Calculated properties

## TiSiO4 (space group Cmmm)
DFT-LDA results
m$_{h}$* (harmonic average over directions): 1.740 mₑ

## Ba$_{2}$SrTi$_{3}$O$_{9}$ (space group #164), -1% uniaxial strain parallel to [11-20]
DFT (PBE) results
remark: doubtful
m$_{h}$* (harmonic average over directions): 1.147 mₑ

## B$_{3}$N$_{2}$P (space group #8), +2.4% [010] uniaxial strain, lateral dimensions fixed
DFT (PBEsol) results
m$_{h}$* (harmonic average over directions): 0.539 mₑ
E$_{strained}$ − E$_{unstrained}$: 7.767 meV atom⁻¹
σ$_{uniaxial}$ (tensile > 0): 13.47 GPa

## YGa$_{2}$AlN$_{4}$ (space group #6)
DFT (PBEsol) results
m$_{h}$* (harmonic average over directions): 2.117 mₑ

## ordered Hf$_{0.25}$Ti$_{0.75}$O$_{2}$ (space group #71), +0.75% uniaxial strain parallel to [010]
DFT (PBE) results
m$_{h}$* (harmonic average over directions): 3.107 mₑ
E$_{strained}$ − E$_{unstrained}$: 0.694 meV atom⁻¹
σ$_{uniaxial}$ (tensile > 0): 2.650 GPa

## HfS$_{2}$, freestanding sheet
PW91 results
m$_{h}$* (harmonic average over directions): 0.258 mₑ

## RbO4Cl (space group F-43m), +1.2% biaxial strain in the (001) plane
DFT (PBE) results
remark: doubtful
m$_{h}$* (harmonic average over directions): 3.416 mₑ

## InGaAlN$_{3}$ (space group #156), +3.6% [11-20] uniaxial strain, lateral dimensions fixed
DFT (PBEsol) results
m$_{h}$* (harmonic average over directions): 0.518 mₑ
E$_{strained}$ − E$_{unstrained}$: 13.13 meV atom⁻¹
σ$_{uniaxial}$ (tensile > 0): 9.377 GPa

## Si$_{2}$GeO$_{6}$ (space group #5), -1% isotropic strain within the (001) plane
vdW-DF2 results
remark: doubtful
m$_{h}$* (harmonic average over directions): 4.029 mₑ

## PbMgS$_{2}$ (space group #166)
DFT (PBEsol) results
m$_{h}$* (harmonic average over directions): 0.321 mₑ

## Ga$_{3}$PAs$_{2}$ (space group #36), using the Al$_{3}$PAs$_{2}$ cell parameters
r2SCAN meta-GGA results
m$_{h}$* (harmonic average over directions): 0.187 mₑ

## Sn$_{3}$HfF$_{10}$ (space group #47), external pressure of 3 GPa
DFT (PBE) results
remark: doubtful
m$_{h}$* (harmonic average over directions): 2.056 mₑ

## AlVO$_{4}$ (space group #119), (100) biaxial strain, ε$_{∥}$ = +1%, ε$_{⊥}$ = 0
DFT (PBE) results
m$_{h}$* (harmonic average over directions): 2.033 mₑ
E$_{strained}$ − E$_{unstrained}$: 2.183 meV atom⁻¹
⟨σ$_{∥}$⟩ (tension positive): 3.763 GPa

## SnWO$_{5}$ (space group #107), external pressure of 3 GPa
DFT-LDA results
remark: doubtful
m$_{h}$* (harmonic average over directions): 1.472 mₑ

## ScAlP$_{2}$ (space group #156)
DFT (PBE) results
m$_{h}$* (harmonic average over directions): 2.290 mₑ
Hill shear modulus: 17.51 GPa
Young's modulus E in the Hill approximation: 48.45 GPa
elastic tensor component C$_{11}$: 99.46 GPa
elastic tensor component C$_{12}$: 50.04 GPa

## HfZrTi2O8 (space group Pm)
PBE+U results
remark: doubtful
m$_{h}$* (harmonic average over directions): 2.748 mₑ